Computed values

According to r²SCAN molecular dynamics, one impact of a neutral 25 eV Ar atom on bare Ge(100), with buckled dimers (p(2×2)) (incident along the normal, on a line that passes 0.78 Å from Ge 3.0 Å below the top and 1.28 Å from Ge 4.4 Å below the top, slab at 0 K, depths below the host's highest atom, negative above it) (remark: one trajectory, not a mean) has an instantaneous slab kinetic energy (t = 204.5 fs) of 3.47 eV. According to hybrid DFT (HSE06), interstitial H in a stack of amorphous SiO2 between Mo(110) electrodes with 1.8 more O per nm² (3.8 Å inside the electrode from interface 1, 8.9×10¹³ per cm²) (remark: one site in one model) has an atoms-in-molecules (AIM) net charge on the hydrogen atom of -0.54 e. According to binary-encounter-Bethe (BEB) theory on Hartree-Fock orbitals with an ωB97M-V threshold, gaseous IrHCl2 (name: dichlorohydridoiridium) (remark: not checked against measurements; Hartree-Fock's electronic state may differ from DFT's) has a maximum total electron ionization cross section σ_max of 11.3 Å² and a peak position of the electron-impact ionization cross section of 74 eV. At the DD-r²SCAN level, a C substitutional on O next to a H interstitial defect (C_O–H_i) in monoclinic HfO2 (P2_1/c) (on the O site with 4 Hf neighbours at a mean 2.20 Å, net spin 1 μB at charge 0 and 0 μB at charge -1, in a metastable form at charge 0) (remark: one charge is never the lowest (negative U); the host also self-traps holes; such values missed their lab check) shows a vertical emission energy for radiative capture of a hole by the defect in charge state -1 of 2.06 eV and a vertical optical ionization energy, hole to the valence band, initial charge state 0 of 4.24 eV.